Simulation summary

crystal; space group; case; theory; highest power factor over relaxation time (with a coefficient of at least 100 microvolt per K, 600 K) [×10¹⁰ W/(m K² s)]
CuHgInTe3; Cm; electrons; HSE06 with spin–orbit coupling; 2.2